Calculated properties

C15 Cu₂Mg by vdW-DF → lowest zone-center optical phonon frequency (negative if imaginary) 91.77 1/cm
L12 Cu3Ag in Pm-3m, +2% biaxial strain in the (001) plane by r2SCAN → lowest zone-center optical phonon frequency (negative if imaginary) 114.6 1/cm
ClTl in Fm3̄m, no. 225, [001] axis strained uniaxially by +1.5% by PBE → lowest zone-center optical phonon frequency (negative if imaginary) 49.47 1/cm, direction-averaged optical dielectric constant 4.007 [measured: unstrained ClTl (Pm-3m): electronic permittivity = 5.1 (square of refractive index)]
ordered MgS₀.₅Se₀.₅ in R3̄m, no. 166, biaxial ε∥ = -2.4%, (112̄0) plane by PBEsol → lowest zone-center optical phonon frequency (negative if imaginary) 140.6 1/cm
FeO₆Ru₂Sr in Fm3̄m, no. 225 by PET-OMat-S (machine-learned potential) → lowest zone-center optical phonon frequency (negative if imaginary) -305.2 1/cm
AsGaPTl in Pmm2, no. 25, [001] axis strained uniaxially by +1% by LDA → lowest zone-center optical phonon frequency (negative if imaginary) 50.38 1/cm
KAgH2O2 in Amm2 by SevenNet-l3i5 (machine-learned potential) → lowest zone-center optical phonon frequency (negative if imaginary) -321.7 1/cm
AsNb₂O₁₀Ta in Pm, no. 6 by PET-OMat-S (machine-learned potential) → lowest zone-center optical phonon frequency (negative if imaginary) 34.91 1/cm
monoclinic Li₂O₃Zr in C2/c, no. 15 by PBEsol → lowest zone-center optical phonon frequency (negative if imaginary) 106.3 1/cm, direction-averaged optical dielectric constant 4.214, n_avg (long-wavelength limit, mean over directions) 2.053
MoRe₂Ti in Fm3̄m, no. 225 by PET-OMat-S (machine-learned potential) → lowest zone-center optical phonon frequency (negative if imaginary) 170.2 1/cm
ordered CdS₀.₅Se₀.₅ in P6₃mc, no. 186 by Stillinger-Weber (force field) → lowest zone-center optical phonon frequency (negative if imaginary) 53.33 1/cm
CuIn₂Sn in P3̄m1, no. 164 by SevenNet-0 (machine-learned potential) (remark: doubtful: it relaxed to a cell whose proportions differ from the given one's by over 8%) → lowest zone-center optical phonon frequency (negative if imaginary) 14.57 1/cm
NaNdS2 in R-3m, -0.5% biaxial strain in the (0001) plane by PET-OMat-S+D3(BJ) (machine-learned potential) → lowest zone-center optical phonon frequency (negative if imaginary) 122.3 1/cm
HfO₂ in P4₂/nmc, no. 137, +1.5% (001) biaxial strain, out-of-plane dimension fixed by PBEsol → lowest zone-center optical phonon frequency (negative if imaginary) 22.70 1/cm, direction-averaged optical dielectric constant 5.136 [measured: unstrained HfO2 (phase not stated): electronic permittivity = 4 (from refractive index squared)]
Ag₂CaO₂ in I4₁/amd, no. 141 by r2SCAN → lowest zone-center optical phonon frequency (negative if imaginary) -133.7 1/cm
cubic S₂Ti in Fd3̄m, no. 227, at 8 gigapascals by GFN1-xTB (tight binding) → lowest zone-center optical phonon frequency (negative if imaginary) 85.42 1/cm